Simulation summary

When ZnGeO2 [P212121] is calculated with r²SCAN, the ΔEf is -1.5 eV per atom.